First-principles data

Formula	System	Method	Remark	Initial-state Zn 1s core-level shift (CLS) from the mean binding energy of all Zn sites, averaged over the 23 with 4 O nearest neighbours [eV]
a-GaZnO (Ga:Zn = 2:1)	24 Zn atoms, no defects, quench #4	r²SCAN	not checked against measurements; a learned potential made the glass	-0.01